Computed values

Q: What does ωB97X-D3(BJ) give for the reactant complex (RC) for the ligand-exchange reaction IrF6 + SiH2Cl2 → IrClF5 + SiH2ClF in the gas phase (quartet)?
A: The r_Si–F (bond formed during the reaction) is 1.71 Å and the Si-F Mayer bond order (bond formed by the reaction) is 0.73.

Task: estimate the ωB97X-D3(BJ) result for the reactant complex of the gas-phase reaction MoF6 + Si(NH2)4 → Mo(NH2)F5 + SiF(NH2)3 (singlet; second reactant: a molecular model of an amino group; surface modeled: silicon nitride).
Answer: r_Si–F (bond formed during the reaction) 2.83 Å and Si-F Mayer bond order (bond formed by the reaction) 0.03

Q: What does ωB97X-D3(BJ) give for gaseous SiF (name: fluorosilylidyne radical)?
A: The d(Si–F) is 1.616 Å.

Task: estimate the ωB97X-D3(BJ) result for the MoOF4···Si(NH2)(OSiH3)3 reactant complex on the gas-phase pathway to MoO(NH2)F3 + SiF(OSiH3)3 (singlet; second reactant: a molecular model of an amino group on oxide; surface modeled: silicon oxynitride).
Answer: r_Si–F (bond formed during the reaction) 2.98 Å and Si-F Mayer bond order (bond formed by the reaction) 0.03

Q: What does B3LYP-D4/C-PCM give for the second transition state in the aqueous cleavage of the Si-F bond of Si(OSiH3)3-F (a cluster model of fluorinated SiO2) by OH⁻ (3 further explicit waters, etchant at 1 mol/L, associative path; at this point: Si-F breaks)?
A: The internuclear distance of the scissile Si–F bond to the leaving group is 2.126 Å and the imaginary-mode frequency νi (magnitude) is 125 1/cm.

Task: estimate the ωB97X-D3(BJ) result for gaseous SiFBr3⁺ (doublet, cation of: tribromofluorosilane).
Answer: d(Si–F) 1.556 Å, shortest center-to-ligand Si-Br distance 2.111 Å, longest center-to-ligand Si–Br distance 2.226 Å, Br-Si-Br bond angle (min.) 81 degrees, maximum bond angle θ(Br-Si-Br) 117 degrees and minimum Br-Si-F angle 110 degrees

Q: What does ωB97X-D3(BJ) give for the reactant complex (RC) for the ligand-exchange reaction TaF5 + SiH2I2 → TaF4I + SiH2FI in the gas phase (singlet)?
A: The r_Si–F (bond formed during the reaction) is 2.91 Å and the Si-F Mayer bond order (bond formed by the reaction) is 0.04.

Q: What does ωB97X-D3(BJ) give for gaseous SiF2(SMe) (name: difluoro(methanethiolato)silicon)?
A: The r(Si-F) (center to ligand) is 1.603 Å, the d(Si–S) is 2.113 Å, the bond angle ∠(F–Si–F) is 107 degrees, the minimum F-Si-S angle is 107 degrees and the largest F–Si–S bond angle is 111 degrees.

Q: What does ωB97X-D3(BJ) give for the gas-phase silylation TS for SiF4 + Si2H6 → SiH3SiF3 + SiH3F (singlet path)?
A: The length of the breaking Si–F bond is 1.81 Å, the bond order (Mayer) of the Si–F bond undergoing cleavage is 0.65, the r_Si–Si (bond being broken) is 2.58 Å, the Mayer BO (Si-Si, breaking) is 0.55, the forming-bond distance r(Si–Si) is 2.53 Å and the Mayer bond order of the forming Si-Si bond is 0.53.

Q: What does B3LYP-D4/C-PCM give for the second transition state in the aqueous cleavage of the Si-F bond of Si(OSiH3)2(OH)-F (a cluster model of fluorinated SiO2) by water (3 further explicit waters, in pure water, associative path; at this point: 3 H transfers)?
A: The internuclear distance of the scissile Si–F bond to the leaving group is 1.772 Å and the imaginary-mode frequency νi (magnitude) is 528 1/cm.

Task: estimate the B3LYP-D4/C-PCM result for the first transition state in the aqueous cleavage of the Si-F bond of Si(SiH3)3-F (a cluster model of silicon after a halogen's etch) by water (helped by NH3) (3 further explicit waters, etchant at 1 mol/L, associative path; at this point: Si-O forms and H transfer).
Answer: internuclear distance of the scissile Si–F bond to the leaving group 1.749 Å, imaginary-mode frequency νi (magnitude) 842 1/cm, Si-O distance (forming bond) 2.106 Å and angle θ between the incipient bond and the bond to the leaving group (LG) 179 degrees

Task: estimate the ωB97X-D3(BJ) result for gaseous SiF3(OSiH3)⁺ (doublet, cation of: trifluoro(siloxy)silane).
Answer: r(Si-F) (center to ligand) 1.555 Å, r(Si-O) (center to ligand) 1.662 Å, smallest F-Si-F angle (at the central atom) 112 degrees, largest F-Si-F angle (at the central atom) 113 degrees, smallest F-Si-O angle (at the central atom) 106 degrees and largest F-Si-O angle (at the central atom) 107 degrees

Q: What does ωB97X-D3(BJ) give for the product complex of the gas-phase ligand exchange TaF5 + Si2H6 → TaHF4 + SiH3SiH2F (singlet)?
A: The r_Si–F (bond formed during the reaction) is 1.67 Å and the Si-F Mayer bond order (bond formed by the reaction) is 0.82.

Task: estimate the ωB97X-D3(BJ) result for gaseous SiF2(NMe2)⁺ (singlet, cation of: (dimethylamido)difluorosilicon).
Answer: r(Si-F) (center to ligand) 1.542 Å, d(Si–N) 1.615 Å, bond angle ∠(F–Si–F) 115 degrees and F-Si-N bond angle 122 degrees

Q: What does B3LYP-D4/C-PCM give for Si(OSiH3)(OH)2-F in aqueous solution (before any attack on the bond shown by the dash)?
A: The internuclear distance of the scissile Si–F bond to the leaving group is 1.611 Å.

Q: What does B3LYP-D4/C-PCM give for the intermediate in the aqueous cleavage of the Si-F bond of Si(OH)2F-F by water (helped by HF) (3 further explicit waters, etchant at 1 mol/L, associative path; at this point: adduct)?
A: The internuclear distance of the scissile Si–F bond to the leaving group is 1.689 Å.